r2SCAN, from the elastic constants predicts that Hf2CoCuSn2 (P-4m2) has a longitudinal sound speed of a polycrystal of 4.78 km/s, a shear sound speed of a polycrystal of 2.78 km/s and a Debye temperature from the elastic constants of 344 K. HSE06 predicts that hexagonal RaGeO₃ (P6₃/mmc) has a calculated band gap of 5.17 eV. SCAN gives hexagonal Sr₂Hg₃CdO₆ (P6₃/mcm) a density of 7.30 g/cm³. phonons at Γ and the response to a field (r2SCAN+rVV10) gives tetragonal Hg₂SiTe₄ (I4̄) (temperature: 600, bands: hse06, carriers: electrons, doping: 19) a static permittivity, as AMSET was given it of 17.3 and a polar phonon's effective energy of 12 meV. the Boltzmann equation for a metal (r2SCAN, scaled by Ziman's formula, with PBEsol's spin-orbit correction) predicts that tetragonal La₃Bi₂Te₃ (I4/mmm) has a phonon-limited resistivity at 77 K by Ziman's formula in r2SCAN, with any correction for spin-orbit coupling of 5.93 μΩ cm. the Boltzmann equation for a metal (on r2SCAN's electron-phonon coupling, with PBEsol's spin-orbit correction) gives HfZrOs2 (Fm-3m) (spin-orbit: if heavy) a phonon-limited resistivity at 300 K in r2SCAN, with any correction for spin-orbit coupling of 5.15 μΩ cm, a phonon-limited resistivity at 300 K along the best direction in r2SCAN, with any correction for spin-orbit coupling of 5.15 μΩ cm, a ratio of the highest to the lowest resistivity by direction in r2SCAN, with any correction for spin-orbit coupling of 1.00, a mean free path of electrons at 300 K in r2SCAN, with any correction for spin-orbit coupling of 61.5 nm, a Drude lifetime of the electrons at 300 K in r2SCAN, with any correction for spin-orbit coupling of 60.7 fs and a resistivity at 300 K of a square wire 8 nm wide in r2SCAN, with any correction for spin-orbit coupling of 35.9 μΩ cm. r2SCAN+rVV10 gives orthorhombic LiIn₄P₃TeS (Imm2) a volume of 26.1 Å³/atom. HSEsol gives AlAsTe3 (C2/m) a volume of 27.6 Å³/atom. Boltzmann equation in PET-OMat, on a structure that the potential relaxed and DFT didn't gives Cs2MnO3 (Cmce) (temperature: 300) a share of the lattice thermal conductivity that is tunnelling between modes at 300 K by the Boltzmann equation in a learned potential of 24.59 %, a share of the heat-carrying phonons' scattering that is by four-phonon collisions at 300 K by the Boltzmann equation in a learned potential of 12.3 %, a free path beyond which half of the heat is carried at 300 K by the Boltzmann equation in a learned potential of 3.1 nm, a lattice thermal conductivity along a at 300 K by the Boltzmann equation in a learned potential of 1.02 W/(m K), a lattice thermal conductivity along b at 300 K by the Boltzmann equation in a learned potential of 0.47 W/(m K) and a lattice thermal conductivity along c at 300 K by the Boltzmann equation in a learned potential of 0.49 W/(m K). Boltzmann equation in PET-MAD, on a structure that the potential relaxed and DFT didn't predicts that rhombohedral CoRh₃O₆ (R3̄) (temperature: 300) has a share of the lattice thermal conductivity that is tunnelling between modes at 300 K by the Boltzmann equation in a learned potential of 2.82 %, a share of the heat-carrying phonons' scattering that is by four-phonon collisions at 300 K by the Boltzmann equation in a learned potential of 3.9 %, a free path beyond which half of the heat is carried at 300 K by the Boltzmann equation in a learned potential of 68.9 nm, a lattice thermal conductivity along a at 300 K by the Boltzmann equation in a learned potential of 10.82 W/(m K), a lattice thermal conductivity along b at 300 K by the Boltzmann equation in a learned potential of 10.82 W/(m K) and a lattice thermal conductivity along c at 300 K by the Boltzmann equation in a learned potential of 11.71 W/(m K). r2SCANh predicts that trigonal Ba₂TiTa₂WO₁₂ (P3) has a calculated band gap of 4.59 eV. r²SCAN predicts that tetragonal La₄NdRu₄As₂P₂O₆ (I4/mmm) has an energy of formation of -2.35 eV/atom.